DFT results

According to r²SCAN+rVV10, a T-phase (P42/nmc) HfO2 (101) film with 5 layers of metal ions and vacuum on both sides (indexed on a 3.6 × 3.6 × 5.2 Å cell, with 1 × (O replaced by 2 Cl) on each face per 45 Å² cell) (remark: not checked against measurements) has an average Bader charge on the cations of cation plane 1, counting inwards from the surface (mean of the two sides) of 2.63 e, an average Bader charge on the cations of cation plane 2, counting inwards from the surface (mean of the two sides) of 2.67 e and an average Bader charge on the cations of cation plane 3, counting inwards from the surface (mean of the two sides) of 2.68 e.
At the r²SCAN+rVV10 level, a free-standing (110) film of 3 cation layers cut from monoclinic (P21/c) Hf0.5Zr0.5O2 (Hf and Zr in alternate planes, bare) (remark: not checked against measurements; it may have no barrier to the lower form; only metastable) shows an avg. cation Bader charge, cation layer no. 1 from higher-vacuum-level surface of 2.59 e, an avg. cation Bader charge, cation layer no. 2 from higher-vacuum-level surface of 2.64 e and an avg. cation Bader charge, cation layer no. 3 from higher-vacuum-level surface of 2.58 e.
According to r²SCAN+rVV10, an unsupported (111) nanosheet comprising 5 cationic layers of m-ZrO2 (P21/c) (with 3 H2O taken up on each face per 49 Å² cell) (remark: not checked against measurements) has an average Bader charge on the cations of cation plane 1, counting inwards from the surface (mean of the two sides) of 2.68 e, an average Bader charge on the cations of cation plane 2, counting inwards from the surface (mean of the two sides) of 2.67 e and an average Bader charge on the cations of cation plane 3, counting inwards from the surface (mean of the two sides) of 2.67 e.